Computed values

Compound; Space group; Case; Method; Result
Lu2O3; R-3c; at 600 K; r2SCAN; "median free path of the heat carriers 60 nm; κ-weighted median phonon speed 2.6 km/s; median lifetime of heat-carrying phonons 19 ps"
Ba4Bi2O; I4mm; at 300 K; r²SCAN+rVV10; "lattice thermal conductivity along the a axis 1.6 W/(m·K); lattice thermal conductivity along the b axis 1.6 W/(m·K); lattice thermal conductivity along [001] 0.79 W/(m·K)"